{"formula": "Lu5PtTe4", "sg": "C2/m", "xc": "r²SCAN+rVV10", "formation energy per atom [eV atom⁻¹]": -1.39}
{"formula": "LiAu3S2", "sg": "Cccm", "xc": "r²SCAN+rVV10", "formation energy per atom [eV atom⁻¹]": -0.37}
{"formula": "TlSnSeCl", "sg": "Pmmn", "xc": "optB86b-vdW", "formation energy per atom [eV atom⁻¹]": -0.78}
{"formula": "SrPd", "sg": "Pm-3m", "xc": "PBE", "formation energy per atom [eV atom⁻¹]": -0.54}
{"formula": "NaHf2N3", "sg": "Cmcm", "xc": "HSE06", "formation energy per atom [eV atom⁻¹]": -1.41}
{"formula": "Li2Pt3Al6", "sg": "P-3m1", "xc": "PBEsol", "formation energy per atom [eV atom⁻¹]": -0.85}
{"formula": "Ba2Au4H", "sg": "P-6m2", "xc": "r²SCAN", "formation energy per atom [eV atom⁻¹]": -0.66}
{"formula": "scandium oxychloride (ScOCl)", "sg": "Pmmn", "experiment": "formation enthalpy = -957.3 kJ/mol (298 K)", "xc": "r²SCAN", "formation energy per atom [eV atom⁻¹]": -3.27}
{"formula": "PbCl2", "sg": "P4/nmm", "case": "no spin", "experiment": "PbCl2 (orthorhombic, Pnma): formation enthalpy = -359 kJ/mol", "xc": "r²SCAN+rVV10", "formation energy per atom [eV atom⁻¹]": -1.40}
{"formula": "PrSn3", "sg": "Pm-3m", "experiment": "formation enthalpy = -55.94 kcal/mol (AuCu3 type, 298 K, DTA)", "xc": "PBEsol", "formation energy per atom [eV atom⁻¹]": -0.56}
{"formula": "KLiCoH5", "sg": "Amm2", "xc": "r²SCAN", "formation energy per atom [eV atom⁻¹]": -0.25}
{"formula": "NaIrSi", "sg": "P213", "xc": "r²SCAN", "formation energy per atom [eV atom⁻¹]": -0.18}